HSE06 on r2SCAN+rVV10 geometries gives polar orthorhombic (Pca21) HfO2 with Sr on 3.12% of the cation sites and compensating vacancies on 1.56% of the O sites ((001) film, equibiaxial strain -2%, one SQS realization, cell contents Hf31SrO63) (remark: not checked against measurements) a calculated band gap (counting any defect levels) of 5.4 eV.
G0W0@PBEsol on r2SCAN+rVV10 geometries gives NaCl-type MgO ((001) film at 0% biaxial strain, space group Fm-3m) (remark: not checked against measurements) a calculated band gap of 7.8 eV.
DFT-LDA predicts that the tetragonal (P42/nmc) phase of ZrO2 doped with Zn on 3.12% of cation sites, with 1.56% of the O sites vacant for charge compensation (in-plane lattice fixed to the polar phase's (111) plane at 0% biaxial strain, most stable orientation of this phase, one Zr31ZnO63 special quasirandom structure) (remark: not checked against measurements) has a calculated band gap (counting any defect levels) of 3.9 eV.
HSE06 on r2SCAN+rVV10 geometries predicts that tetragonal ZrO2 (P42/nmc) whose cation sites are 6.25% Y and 6.25% Ga and whose O sites are 3.12% vacant for charge compensation (fully relaxed Zr28Y2Ga2O62 supercell, one special quasi-random structure) (remark: not checked against measurements) has a calculated band gap (counting any defect levels) of 5.5 eV.
DFT-LDA predicts that polar orthorhombic (Pca21) HfO2 with W on 12.5% of the cation sites and compensating vacancies on 6.25% of the cation sites (stress-free, one quasi-random Hf26W4O64 cell) (remark: not checked against measurements) has a calculated band gap (counting any defect levels) of 2.7 eV.
HSE06 hybrid DFT gives wurtzite ZnO co-doped with Li (16.7% of cation sites) and Y (16.7% of cation sites) (fully relaxed Zn32Li8Y8O48 supercell, one special quasi-random structure) (remark: this method missed its lab check) a calculated band gap (counting any defect levels) of 3.1 eV.
DFT-LDA gives P21/c HfO2 with 6.25% of the cations replaced by Al and 6.25% by Nb (in-plane lattice fixed to the polar phase's (001) plane at -2% biaxial strain, most stable orientation of this phase, one Hf28Al2Nb2O64 special quasirandom structure) (remark: not checked against measurements) a calculated band gap (counting any defect levels) of 3.1 eV.
HSE06 on r2SCAN+rVV10 geometries predicts that Ge:Hf0.5Zr0.5O2 in the non-polar Pbcn phase, 3.12% Ge on cation sites (fully relaxed Zr16Hf15GeO64 supercell, one special quasi-random structure) (remark: not checked against measurements) has a calculated band gap (counting any defect levels) of 5.8 eV.
HSE06 on r2SCAN+rVV10 geometries gives polar orthorhombic (Pca21) ZrO2 with Gd on 6.25% of the cation sites and compensating vacancies on 1.56% of the O sites ((001) film, -1% biaxial strain, Zr30Gd2O63 SQS cell, homogeneous polarization switching with polar and spacer layers interchanged) (remark: 4f levels left out) a calculated band gap (at the transition state) of 5.4 eV.
HSE06 hybrid DFT predicts that wurtzite GaN with Ca on 25% of the cation sites and Hf on 25% of the cation sites (stress-free, one quasi-random Ga24Ca12Hf12N48 cell) (remark: this method missed its lab check) has a calculated band gap (counting any defect levels) of 2.4 eV.
r2SCAN+rVV10 gives 3R-stacked bilayer MoSe2 (AbA BcB) (anion sites in capitals, lowest plane first, at a biaxial strain of +1%) (remark: not checked against measurements) a calculated band gap of 1.1 eV.
r2SCAN+rVV10 predicts that non-polar orthorhombic (Pbcn) HfO2 with uncompensated vacancies on 1.56% of the O sites (in its most stable orientation for a coherent match to the (001) plane of the polar polymorph under -2% biaxial strain, Hf32O63 supercell) (remark: not checked against measurements) has a calculated band gap (counting any defect levels) of 2.2 eV.
HSE06 hybrid DFT gives polar o-Hf0.5Zr0.5O2 co-doped on the cation sublattice with Y (12.5%) and Ta (12.5%) (fully relaxed Hf12Zr12Y4Ta4O64 supercell, one special quasi-random structure) (remark: not checked against measurements) a calculated band gap (counting any defect levels) of 5.3 eV.
DFT-LDA predicts that an antiparallel bilayer of MgCl2 on H-MoTe2 in AbA CbA stacking (stacking listed bottom to top, anions in uppercase, layers strained to a common in-plane lattice constant) (remark: not checked against measurements) has a calculated band gap of 1.2 eV.
HSE06 hybrid DFT predicts that tetragonal (P42/nmc) ZrO2 with B on 6.25% of the cation sites and compensating vacancies on 1.56% of the O sites (stress-free, one quasi-random Zr30B2O63 cell) (remark: not checked against measurements; the tetragonal cell is distorted, and is tetragonal only on average) has a calculated band gap (counting any defect levels) of 5.4 eV.
DFT-LDA predicts that Hf0.75Zr0.25O2 in the monoclinic P21/c structure with 1.56% O-site vacancies, uncompensated (fully relaxed Hf24Zr8O63 supercell, one special quasi-random structure) (remark: not checked against measurements) has a calculated band gap (counting any defect levels) of 1.3 eV.
HSE06 on r2SCAN+rVV10 geometries gives anatase TiO2 with 2 V for Ti and 2 N for O in 8 formula units (lowest arrangement found, stress-free, space group P21) (remark: not checked against measurements) a calculated band gap of 2.5 eV.
HSE06 on r2SCAN+rVV10 geometries predicts that Ca-substituted m-phase Hf0.5Zr0.5O2 (P21/c) with a Ca cation fraction of 3.12% and a compensating O-vacancy fraction of 1.56% (in-plane lattice fixed to the polar phase's (001) plane at +2% biaxial strain, most stable orientation of this phase, one Zr16Hf15CaO63 special quasirandom structure) (remark: not checked against measurements) has a calculated band gap (counting any defect levels) of 5.3 eV.
HSE06 on r2SCAN+rVV10 geometries predicts that Ga-substituted wurtzite Al0.83Sc0.17N (33.3% cation-site substitution) (zero pressure, single Al24Ga16Sc8N48 SQS realization, lowest switching path found with all atoms free to move independently, 48 f.u.) has a calculated band gap (at the transition state) of 4.0 eV.
HSE06 on r2SCAN+rVV10 geometries gives polar o-ZrO2 co-doped on the cation sublattice with Ca (3.12%) and Ta (6.25%) (zero stress, one Zr29Ta2CaO64 SQS supercell, coherent switching, oxygen moving across the cation planes, Pbcm pathway) a calculated band gap (at the transition state) of 5.2 eV.
HSE06 on r2SCAN+rVV10 geometries predicts that P21/c Hf0.5Zr0.5O2 with 6.25% of the cations replaced by Sc and 6.25% by Ta (fully relaxed Hf14Zr14Sc2Ta2O64 supercell, one special quasi-random structure) (remark: not checked against measurements) has a calculated band gap (counting any defect levels) of 5.1 eV.
r2SCAN+rVV10 gives a 4-layer stack of MoS2 in AbA CaC AbA BcB stacking (sites lettered from the bottom, anions in capitals) (remark: not checked against measurements) a calculated band gap of 1.1 eV.
r2SCAN meta-GGA gives antipolar orthorhombic (Pbca) HfO2 with Gd on 6.25% of the cation sites and Ta on 6.25% of the cation sites (stress-free, one quasi-random Hf28Gd2Ta2O64 cell) (remark: not checked against measurements; 4f levels left out) a calculated band gap (counting any defect levels) of 4.2 eV.
HSE06 on r2SCAN+rVV10 geometries gives wurtzite AlN co-doped with Zn (25% of cation sites) and Si (25% of cation sites) (fully relaxed Al24Zn12Si12N48 supercell, one special quasi-random structure) (remark: this method missed its lab check) a calculated band gap (counting any defect levels) of 3.6 eV.